DFT results

* hydroxylated (-111) face of monoclinic-phase HfO2 bearing 2.3 terminal and 2.3 bridging OH groups per square nanometer, Hf atom (in C2H6HfO2; bonded to 2 O, and to 3 O of the surface) of the adsorbed product of the step O-H* + O-Hf(OMe)3* → (O)2Hf(OMe)2* + MeOH (earlier: Hf(OMe)4 monomer binds at O-H and loses OMe as MeOH), adsorption density 0.76 nm⁻²: PBEsol ΔSCF on r²SCAN+rVV10 geometries (remark: its lab check passed, but had no case like this; its calibration, in a metal, may not carry over; the product may have lower forms; less sure for a transition metal in a compound) Hf 4f7/2 core-electron binding energy (CEBE) from the adsorbate-free substrate's vacuum level on a scale anchored to one measured line 20.75 eV